Task: estimate the harmonic transition-state theory on optB88-vdW//rev-vdW-DF2 result for the reaction CH3CCH3* → CH3CCH2* + H* on Co/Si-terminated CoSi(100) (remark: the same calculation in rev-vdW-DF2 missed its lab check on barriers).
Answer: log10 of the forward rate constant in s⁻¹ at 200 °C 11.1, log10 of the forward rate constant in s⁻¹ at 300 °C 11.5, log10 of the forward rate constant in s⁻¹ at 400 °C 11.8 and log10(k_rev/s⁻¹) at 300 °C, per site at unit coverages 9.5